## bare Pt(111) surface, one impact of a neutral 14.3 eV Xe atom, incidence angle 45° from the surface normal, impact parameters 0.89 and 1.11 Å to two top-layer Pt atoms, slab at 0 K, at peak force on the projectile
r2SCAN molecular dynamics results
remark: one trajectory, not a mean
force on the incident particle: 28.3 eV/Å
instantaneous distance of the projectile from the nearest platinum atom: 1.95 angstrom
depth of the impinging particle referenced to the topmost atom of the host (positive downwards): -1.78 angstrom
kinetic energy E_kin of the bombarding particle: 4.95 eV

## clean Si(100) (p(2×2), buckled dimers), one impact of a neutral 5 eV Cl atom, normal incidence, aimed 0.1 Å from the topmost Si atom, impact parameters 0.10 Å to top-layer Si and 1.82 Å to Si lying 1.4 Å below the top, slab temperature 0 K, at maximum force on the projectile
r2SCAN molecular dynamics results
remark: one trajectory, not a mean
force on the incident particle: 24.8 eV/Å
instantaneous distance of the projectile from the nearest silicon atom: 1.60 angstrom
depth of the impinging particle referenced to the topmost atom of the host (positive downwards): -1.54 angstrom
kinetic energy E_kin of the bombarding particle: 2.37 eV